Simulation summary

According to r²SCAN-D4/SMD//B3LYP-D4 with no outer waters, the aqueous conversion of [MoO2(C4H3O6)(OH)(H2O)]²⁻ (distorted octahedral, singlet, ligand bound by 1 alcohol O and 1 carboxyl O, protonated at alcohol O) to [MoO2(C4H3O6)(OH)]²⁻ (octahedral, singlet, ligand bound by 1 alcohol O and 2 carboxyl O, protonated at alcohol O) (balanced by liquid water; ligand, in any protonation state: L-tartrate) (remark: not checked against measurements) has a standard Gibbs energy difference (products − reactants) at 25 °C of -6.8 kJ/mol.
According to B2GP-PLYP-D3(BJ)//ωB97X-D3(BJ), the gas-phase dissociative ionization e⁻ + PCl2(OSiMe3) → PCl(OSiMe3) + Cl⁺ + 2 e⁻ (remark: not checked against measurements) has a thermochemical threshold at 0 K of 16.33 eV.
According to RPBE on rescaled rev-vdW-DF2 geometries, the Ni_Al defect in the first atomic plane of the Al-terminated (001) facet of θ-CuAl₂ (remark: the same calculation in rev-vdW-DF2 missed its lab check on pure metals) has a formation energy of substitutional Ni with respect to elemental solid Al and ferromagnetic bulk Ni of -0.14 eV and a segregation energy relative to the equivalent site 4.7 Å below the surface (negative if this site is favored) of -0.07 eV.
At the LAK on r²SCAN geometries level, a Ga atom (bonded to 4 O at 1.79 to 1.89 Å) in amorphous Ga-Zn oxide (Ga:Zn = 1:1) (defect-free, quenched sample 1) (remark: such values missed their lab check; a learned potential made the glass; the sign means little, as η is near 1) shows a ⁷¹Ga C_Q of -19.4 MHz.